DFT-r2SCAN predicts that AcLuSe3 [Cmcm] has an average electron effective mass of 0.48 m_0.

DFT-r2SCAN predicts that Cu2ZnGeSeS3 [Cm] has an average electron effective mass of 0.14 m_0.

DFT (LDA) predicts that AgGaSTe [I2_12_12_1] has an average electron effective mass of 0.08 m_0.

DFT-r2SCAN predicts that Cd5ZnSeS3Te2 [Cm] has an average electron effective mass of 0.13 m_0.

WC gives AgCuCdSiSe4 [I-4] an average electron effective mass of 0.07 m_0.

DFT-r2SCAN gives Al3AsSb2 [Imm2] an average electron effective mass of 0.36 m_0.

DFT-PBEsol gives Na2InGaSe4 [I-4] an average electron effective mass of 0.20 m_0.

DFT-r2SCAN gives Cd2Zn2S3Se [P3m1] an average electron effective mass of 0.16 m_0.